compound & symmetry & case & method & remark & result \\
\hline
RhSi & Pnma & vacancy-mediated migration of silver, substitutional on the Rh site, paired with a Rh vacancy, b < a < c setting, chemical potentials limited by the elemental phases or spontaneous vacancy formation, competing compounds neglected & PBEsol on r²SCAN geometries & the same calculation in r2SCAN missed its lab check; an upper bound; diffusion in real samples may be far faster & E$_a$ for diffusion, equilibrium c$_v$, Rh-rich 5.62 eV; E$_a$ for diffusion, equilibrium c$_v$, Si-rich 3.85 eV \\
Ti$_2$N & P4$_2$/mnm & vacancy-mediated migration of niobium, Ti sublattice, paired with V_Ti, rich limits at the elemental references or the onset of spontaneous vacancy formation, other compounds not considered & RPBE on r²SCAN geometries & the same calculation in r2SCAN missed its lab check; diffusion in real samples may be far faster & E$_a$ for diffusion, equilibrium c$_v$, Ti-rich 6.03 eV; E$_a$ for diffusion, equilibrium c$_v$, N-rich 4.26 eV \\
MoC & P-6m2 & Au migration by the vacancy mechanism, on C's site, paired with a vacancy of C, rich limits set by the pure elements or spontaneous vacancies, ignoring other compounds & PBEsol on r²SCAN geometries & the same calculation in r2SCAN missed its lab check; an upper bound; diffusion in real samples may be far faster & E$_a$ for diffusion, equilibrium c$_v$, Mo-rich 3.84 eV; E$_a$ for diffusion, equilibrium c$_v$, C-rich 4.30 eV \\
AlRh & Pm-3m & vacancy-mediated migration of silicon, Al sublattice, paired with V_Al, rich limits at the elemental references or the onset of spontaneous vacancy formation, other compounds not considered & optB86b-vdW on r²SCAN geometries & the same calculation in r2SCAN missed its lab check; diffusion in real samples may be far faster & E$_a$ for diffusion, equilibrium c$_v$, Rh-rich 1.79 eV; E$_a$ for diffusion, equilibrium c$_v$, Al-rich 3.52 eV \\
AlSc & Pm-3m & vacancy-mediated migration of tantalum, Al sublattice, paired with V_Al, rich limits at the elemental references or the onset of spontaneous vacancy formation, other compounds not considered & RPBE on r²SCAN geometries & the same calculation in r2SCAN missed its lab check; the whole cell distorts, so it may depend on the cell's size; an upper bound; diffusion in real samples may be far faster & E$_a$ for diffusion, equilibrium c$_v$, Sc-rich 3.05 eV; E$_a$ for diffusion, equilibrium c$_v$, Al-rich 3.92 eV \\
TaN & P-62m & Mg migration by the vacancy mechanism, on Ta's site, paired with a vacancy of Ta, rich limits set by the pure elements or spontaneous vacancies, ignoring other compounds & RPBE on r²SCAN geometries & the same calculation in r2SCAN missed its lab check; may not be converged with the cell's size; diffusion in real samples may be far faster & E$_a$ for diffusion, equilibrium c$_v$, Ta-rich 6.31 eV; E$_a$ for diffusion, equilibrium c$_v$, N-rich 4.34 eV \\
Ru & P6$_3$/mmc & vacancy-mediated migration of osmium, substitutional on the Ru site, paired with V_Ru & PBEsol on r²SCAN geometries & the same calculation in r2SCAN missed its lab check on differences between solutes & intrinsic diffusion activation energy (equilibrium vacancies) 5.78 eV; activation energy of diffusion at a fixed vacancy concentration 2.74 eV \\
TiB2 & P6/mmm & Zn migration by the vacancy mechanism, on Ti's site, paired with a vacancy of Ti, rich limits set by the pure elements or spontaneous vacancies, ignoring other compounds & PBEsol on r²SCAN geometries & the same calculation in r2SCAN missed its lab check; may not be converged with the cell's size; an upper bound; diffusion in real samples may be far faster & E$_a$ for diffusion, equilibrium c$_v$, Ti-rich 10.88 eV; E$_a$ for diffusion, equilibrium c$_v$, B-rich 7.49 eV \\
Mo$_3$Si & Pm-3n & vacancy-mediated migration of silver, Mo sublattice, paired with V_Mo, rich limits at the elemental references or the onset of spontaneous vacancy formation, other compounds not considered & DFT-r2SCAN & this method missed its lab check; an upper bound; diffusion in real samples may be far faster & E$_a$ for diffusion, equilibrium c$_v$, Mo-rich 4.12 eV; E$_a$ for diffusion, equilibrium c$_v$, Si-rich 3.68 eV \\
Au & Fm-3m & vacancy-mediated migration of yttrium, substitutional on the Au site, paired with V_Au & PBEsol on r²SCAN geometries & the same calculation in r2SCAN missed its lab check on differences between solutes & intrinsic diffusion activation energy (equilibrium vacancies) 1.24 eV; activation energy of diffusion at a fixed vacancy concentration 0.58 eV \\
Al$_3$Nb & I4/mmm & vacancy-mediated migration of iridium, Al sublattice, paired with V_Al, rich limits at the elemental references or the onset of spontaneous vacancy formation, other compounds not considered & optB86b-vdW on r²SCAN geometries & the same calculation in r2SCAN missed its lab check; diffusion in real samples may be far faster & E$_a$ for diffusion, equilibrium c$_v$, Nb-rich 3.53 eV; E$_a$ for diffusion, equilibrium c$_v$, Al-rich 4.09 eV \\
V$_2$N & P-31m & vacancy-mediated migration of molybdenum, substitutional on the V site, paired with a V vacancy, chemical potentials limited by the elemental phases or spontaneous vacancy formation, competing compounds neglected & optB86b-vdW on r²SCAN geometries & the same calculation in r2SCAN missed its lab check; a lower path may be missing; diffusion in real samples may be far faster & E$_a$ for diffusion, equilibrium c$_v$, V-rich 5.27 eV; E$_a$ for diffusion, equilibrium c$_v$, N-rich 3.62 eV \\
W & Pm-3n & vacancy-mediated migration of yttrium, substitutional on the W site, paired with V_W & optB86b-vdW on r²SCAN geometries & the same calculation in r2SCAN missed its lab check on differences between solutes & intrinsic diffusion activation energy (equilibrium vacancies) 5.70 eV; activation energy of diffusion at a fixed vacancy concentration 2.09 eV \\
NbC & Fm-3m & vacancy-mediated migration of silver, C sublattice, paired with V_C, rich limits at the elemental references or the onset of spontaneous vacancy formation, other compounds not considered & DFT-r2SCAN & this method missed its lab check; diffusion in real samples may be far faster & E$_a$ for diffusion, equilibrium c$_v$, Nb-rich 3.13 eV; E$_a$ for diffusion, equilibrium c$_v$, C-rich 3.20 eV \\
NbN & P-6m2 & Mn migration by the vacancy mechanism, on N's site, paired with a vacancy of N, rich limits set by the pure elements or spontaneous vacancies, ignoring other compounds & PBEsol on r²SCAN geometries & the same calculation in r2SCAN missed its lab check; an upper bound; a lower path may be missing; diffusion in real samples may be far faster & E$_a$ for diffusion, equilibrium c$_v$, Nb-rich 4.51 eV; E$_a$ for diffusion, equilibrium c$_v$, N-rich 7.17 eV \\
IrSi & Pnma & Pt migration by the vacancy mechanism, on Si's site, paired with a vacancy of Si, axes b < a < c, rich limits set by the pure elements or spontaneous vacancies, ignoring other compounds & RPBE on r²SCAN geometries & the same calculation in r2SCAN missed its lab check; an upper bound; diffusion in real samples may be far faster & E$_a$ for diffusion, equilibrium c$_v$, Ir-rich 2.14 eV; E$_a$ for diffusion, equilibrium c$_v$, Si-rich 3.46 eV \\
Hf & P6$_3$/mmc & vacancy-mediated migration of antimony, substitutional on the Hf site, paired with V_Hf & DFT-r2SCAN & this method missed its lab check on differences between solutes & intrinsic diffusion activation energy (equilibrium vacancies) 3.24 eV; activation energy of diffusion at a fixed vacancy concentration 0.72 eV \\
Ni$_3$Si & Pm-3m & vacancy-mediated migration of hafnium, initial Hf substitution on the Ni sublattice with an Ni vacancy, most stable pair places Hf on a Si site, chemical-potential bounds set by the pure elements or zero vacancy formation energy, no other compounds considered & PBEsol on r²SCAN geometries & the same calculation in r2SCAN missed its lab check; an upper bound; diffusion in real samples may be far faster & E$_a$ for diffusion, equilibrium c$_v$, Ni-rich 2.42 eV; E$_a$ for diffusion, equilibrium c$_v$, Si-rich 1.71 eV \\
Ta$_2$C & P-3m1 & vacancy-mediated migration of gallium, Ta sublattice, paired with V_Ta, rich limits at the elemental references or the onset of spontaneous vacancy formation, other compounds not considered & optB86b-vdW on r²SCAN geometries & the same calculation in r2SCAN missed its lab check; diffusion in real samples may be far faster & E$_a$ for diffusion, equilibrium c$_v$, Ta-rich 8.22 eV; E$_a$ for diffusion, equilibrium c$_v$, C-rich 7.22 eV \\
OsAl & Pm-3m & Ta migration by the vacancy mechanism, on Al's site, paired with a vacancy of Al, rich limits set by the pure elements or spontaneous vacancies, ignoring other compounds & RPBE on r²SCAN geometries & the same calculation in r2SCAN missed its lab check; diffusion in real samples may be far faster & E$_a$ for diffusion, equilibrium c$_v$, Os-rich 6.71 eV; E$_a$ for diffusion, equilibrium c$_v$, Al-rich 7.44 eV \\
Al$_2$Pt & Fm-3m & vacancy-mediated migration of hafnium, Al sublattice, paired with V_Al, rich limits at the elemental references or the onset of spontaneous vacancy formation, other compounds not considered & PBEsol on r²SCAN geometries & the same calculation in r2SCAN missed its lab check; diffusion in real samples may be far faster & E$_a$ for diffusion, equilibrium c$_v$, Pt-rich 2.01 eV; E$_a$ for diffusion, equilibrium c$_v$, Al-rich 3.31 eV \\
TaSi$_2$ & P6$_2$22 & vacancy-mediated migration of chromium, Ta sublattice, paired with V_Ta, rich limits at the elemental references or the onset of spontaneous vacancy formation, other compounds not considered & PBEsol on r²SCAN geometries & the same calculation in r2SCAN missed its lab check; an upper bound; a lower path may be missing; diffusion in real samples may be far faster & E$_a$ for diffusion, equilibrium c$_v$, Ta-rich 9.03 eV; E$_a$ for diffusion, equilibrium c$_v$, Si-rich 7.29 eV \\
Mo2C & Pbcn & Ge migration by the vacancy mechanism, on Mo's site, paired with a vacancy of Mo, axes a < c < b, rich limits set by the pure elements or spontaneous vacancies, ignoring other compounds & optB86b-vdW on r²SCAN geometries & the same calculation in r2SCAN missed its lab check; diffusion in real samples may be far faster & E$_a$ for diffusion, equilibrium c$_v$, Mo-rich 5.09 eV; E$_a$ for diffusion, equilibrium c$_v$, C-rich 4.82 eV \\
TaC & Fm-3m & vacancy-mediated migration of iridium, C sublattice, paired with V_C, rich limits at the elemental references or the onset of spontaneous vacancy formation, other compounds not considered & PBEsol on r²SCAN geometries & the same calculation in r2SCAN missed its lab check; diffusion in real samples may be far faster & E$_a$ for diffusion, equilibrium c$_v$, Ta-rich 2.81 eV; E$_a$ for diffusion, equilibrium c$_v$, C-rich 3.24 eV \\